Computed values

(100) PdPtZr6 surface (I4/mmm, No. 139), thickness t = 4.7 Å by r2SCAN (remark: doubtful) => near-Fermi-level density of states (DOS, window half-width ≈ 0.2 eV) 0.919 states/eV per atom
(110) Ga2Co3 surface (P4/mmm, No. 123), thickness t = 7.9 Å by r2SCAN => near-Fermi-level density of states (DOS, window half-width ≈ 0.2 eV) 0.552 states/eV per atom, spin polarization near the Fermi level -23.15 %, largest atomic spin magnetic moment 2.182 μ_B
Ga2PdPtLa (P4/nmm, No. 129) by HSE06 => near-Fermi-level density of states (DOS, window half-width ≈ 0.2 eV) 0.570 states/eV per atom
HfTe (P-6m2, No. 187) by PBEsol => near-Fermi-level density of states (DOS, window half-width ≈ 0.2 eV) 0.124 states/eV per atom
Cu2Sn3 (R-3c) by BEEF-vdW => near-Fermi-level density of states (DOS, window half-width ≈ 0.2 eV) 0.422 states/eV per atom
(101) RhMo2V3 surface (P4/mmm, No. 123), thickness t = 8.6 Å by LDA => near-Fermi-level density of states (DOS, window half-width ≈ 0.2 eV) 1.031 states/eV per atom
(110) Al3ZnY4 surface (P4/mmm, No. 123), thickness t = 10.0 Å by LDA => near-Fermi-level density of states (DOS, window half-width ≈ 0.2 eV) 0.645 states/eV per atom
SnHf4Se9Te (Cm, No. 8), nanosheet, 2 ML by LDA => near-Fermi-level density of states (DOS, window half-width ≈ 0.2 eV) 0.135 states/eV per atom
(100) Ir2CaSiGe surface (I4mm, No. 107), thickness t = 6.2 Å by v2-sregTM => near-Fermi-level density of states (DOS, window half-width ≈ 0.2 eV) 0.610 states/eV per atom
FeCo3Pd2 (P-3m1) by PBEsol => near-Fermi-level density of states (DOS, window half-width ≈ 0.2 eV) 1.103 states/eV per atom, spin polarization near the Fermi level -70.10 %, modulus of rigidity (Hill average) 67.54 GPa, Young's modulus E in the Hill approximation 183.1 GPa, elastic stiffness constant C11 325.2 GPa, elastic stiffness constant C12 130.7 GPa
AgAuSn (F-43m), (110) surface, 6.8 Å film by r2SCAN+SOC => near-Fermi-level density of states (DOS, window half-width ≈ 0.2 eV) 0.440 states/eV per atom
CuRuYLa (F-43m, No. 216) by WC => near-Fermi-level density of states (DOS, window half-width ≈ 0.2 eV) 0.682 states/eV per atom, mean magnitude of the group velocity on the Fermi surface 4.545 10⁵ m/s
(110) AuTa3 surface (P4/mmm, No. 123), thickness t = 9.5 Å by r2SCAN+rVV10 (remark: doubtful) => near-Fermi-level density of states (DOS, window half-width ≈ 0.2 eV) 0.869 states/eV per atom
(10-10) SnV surface (P6/mmm, No. 191), thickness t = 12.5 Å by r2SCAN => near-Fermi-level density of states (DOS, window half-width ≈ 0.2 eV) 0.650 states/eV per atom
Ta5Nb4Pt (P4/mmm) by PBEsol => near-Fermi-level density of states (DOS, window half-width ≈ 0.2 eV) 1.064 states/eV per atom
Hf2PSe (R3m), (11-20) surface, 5.4 Å film by HSE06 => near-Fermi-level density of states (DOS, window half-width ≈ 0.2 eV) 0.290 states/eV per atom